compound & symmetry & theory & mean density of states in a window of roughly ±0.4 eV centred on E$_F$ [states/eV per atom] \\
\hline
Mo$_3$Zr$_2$Si$_4$ & No. 14 & r²SCAN & 0.546 \\